First-principles data

[revPBE] Al₂CuNi (P4/mmm), +1% axial strain in the [001] direction: electronic density of states near the Fermi level (within about 0.2 eV) = 0.229 states/eV per atom, average electron speed at the Fermi level = 9.097 10⁵ m/s, total energy per atom referenced to zero strain = 0.317 meV atom⁻¹, axial stress under uniaxial loading (tensile positive) = 0.883 GPa
[GGA-PBEsol] potassium diiodoargentate(I) (P3̄m1): conduction-band effective mass = 0.24 mₑ